Compound; Functional; Remark; Result
melt-quenched amorphous Al0.48Y0.31Si0.21O1.605; r2SCAN; a learned potential made the glass; DC dielectric constant 9.53
amorphous Al70Mg24Y6 oxide; r2SCAN; a learned potential made the glass; DC dielectric constant 9.27
melt-quenched amorphous Si–N–H (66 at.% Si, 6 at.% N and 28 at.% H, ρ = 2.152 g/cm³); r²SCAN with HSE06's shift; "a learned potential made the glass; this method failed a lab check: refractive index"; real part of the refractive index at 633 nm 3.358
melt-quenched amorphous Si–C–H (39 at.% Si, 33 at.% C and 28 at.% H, ρ = 1.916 g/cm³); r²SCAN with HSE06's shift; "a learned potential made the glass; this method failed a lab check: refractive index"; real part of the refractive index at 633 nm 2.153
melt-quenched amorphous La0.47Al0.28Hf0.25OxNy (N/(N+O) = 0.44); r2SCAN; a learned potential made the glass; DC dielectric constant 21.9
melt-quenched amorphous As14Ge31Se55; r²SCAN with HSE06's shift; a learned potential made the glass; real part of the refractive index at 1550 nm 2.866
amorphous Sn38Zn36In26 oxide; r²SCAN+rVV10; a learned potential made the glass; "mass density ρ_m 6.494 g cm⁻³; modulus of elasticity in tension 112 GPa; average cation coordination number 5.36; mean bond distance 2.077 Å; energy of formation -1.72 eV atom⁻¹"
amorphous Ta80Si9Al6Hf5 oxide; r²SCAN+rVV10; a learned potential made the glass; "mass density ρ_m 6.984 g cm⁻³; modulus of elasticity in tension 88.7 GPa; average cation coordination number 5.35; mean bond distance 1.926 Å; energy of formation -3.05 eV atom⁻¹"